Simulation summary

[LAK] hexagonal NiSrP (space group #187), using the SrPtP cell parameters (remark: doubtful): magnetic moment = 0.16 μ_B/atom